Compound & Space group & Functional & Density ρ [g/cm3] & Nearest-neighbor distance averaged over all atoms [Å] & Cell length a [Å] & b [Å] & Unit cell dimension c [Å] & β (conventional cell) [°] \\
\hline
C$_{14}$H$_{24}$Pb$_{2}$ & No. 12 & HSE06+D3 & 2.265 & 1.149 & 14.61 & 10.99 & 5.836 & 108.2 \\